Simulation summary

Within r²SCAN+rVV10, a free-standing Hf0.5Zr0.5O2 slab (parent phase: polar orthorhombic Pca21, orientation: (011), cation layers: 8) (polarization along c, alternating Hf and Zr planes, 2 F⁻ adsorbed on the positive surface and as many O replaced by F on the negative surface per 37 Å² cell) (remark: not checked against measurements) is found to have a total energy of the corresponding bulk phase relative to the bulk m-phase (P21/c) of 38.7 meV per cation.